Simulation summary

When TlCu<sub>3</sub>O<sub>2</sub> (P-3m1, No. 164) is calculated with HSE, the magnetization M is 0.00 Bohr magnetons per atom.

We ran r²SCAN on YZrTaO6 (Cc) and found that its magnetization M is 0.00 Bohr magnetons per atom.

We ran r²SCAN on BaMg<sub>3</sub>S<sub>4</sub> (Pm, No. 6) and found that its magnetization M is 0.00 Bohr magnetons per atom.

We ran r²SCAN on MnInGaO<sub>4</sub> (R3m, No. 160) and found that its magnetization M is 0.00 Bohr magnetons per atom.

We ran r²SCAN on OsSbP (Pmn2<sub>1</sub>, No. 31) and found that its magnetization M is 0.00 Bohr magnetons per atom.

We ran r2SCAN+rVV10 on AuBr3 (P21/c) and found that its magnetization M is 0.00 Bohr magnetons per atom.

We ran r²SCAN on Ba<sub>3</sub>Ge<sub>2</sub>S (Cmmm, No. 65) and found that its magnetization M is 0.00 Bohr magnetons per atom.

When RaBaCu4As4 (P4mm) is calculated with r²SCAN, the magnetization M is 0.00 Bohr magnetons per atom.

We ran r²SCAN on LiBaIrH6 (R3m) and found that its magnetization M is 0.00 Bohr magnetons per atom.

When NbS<sub>2</sub> (R3m, No. 160) is calculated with r²SCAN (remark: the magnetic order is undecided), the magnetization M is 0.14 Bohr magnetons per atom.

We ran r²SCAN on RbKTa<sub>2</sub>O<sub>6</sub> (P4/mmm, No. 123) and found that its magnetization M is 0.00 Bohr magnetons per atom.

We ran r²SCAN on Th<sub>3</sub>Si<sub>3</sub>BH<sub>2</sub> (P-62m, No. 189) and found that its magnetization M is 0.00 Bohr magnetons per atom.

When YAg2In (Fm-3m) is calculated with r²SCAN, the magnetization M is 0.00 Bohr magnetons per atom.

When Cr2GeSe4 (C2/m) is calculated with r2SCAN+rVV10, the magnetization M is 0.86 Bohr magnetons per atom.

When CsSiBr3 (R3m) is calculated with r²SCAN, the magnetization M is 0.00 Bohr magnetons per atom.

We ran r2SCAN+rVV10 on BeThN<sub>2</sub> (R-3m, No. 166) and found that its magnetization M is 0.00 Bohr magnetons per atom.

We ran r2SCAN+rVV10 on Sr<sub>2</sub>Ta<sub>2</sub>O<sub>7</sub> (Cmc2<sub>1</sub>, No. 36) and found that its magnetization M is 0.00 Bohr magnetons per atom.

When PtGe<sub>2</sub> (Pnnm, No. 58) is calculated with r²SCAN, the magnetization M is 0.00 Bohr magnetons per atom.

When KInF<sub>4</sub> (Cmc2<sub>1</sub>, No. 36) is calculated with r²SCAN, the magnetization M is 0.00 Bohr magnetons per atom.

We ran r2SCANh on Tc<sub>2</sub>Pt<sub>2</sub>B (P3m1, No. 156) and found that its magnetization M is 0.11 Bohr magnetons per atom.

We ran r2SCAN+rVV10 on AcF<sub>3</sub> (P6<sub>3</sub>/mmc, No. 194) and found that its magnetization M is 0.00 Bohr magnetons per atom.

When Nb2AlB2 (P4/mbm) is calculated with r²SCAN, the magnetization M is 0.00 Bohr magnetons per atom.

When LiPdPt<sub>2</sub>B (P-62m, No. 189) is calculated with r2SCAN+rVV10, the magnetization M is 0.00 Bohr magnetons per atom.

We ran HSE on PbTiO3 (Amm2) and found that its magnetization M is 0.00 Bohr magnetons per atom.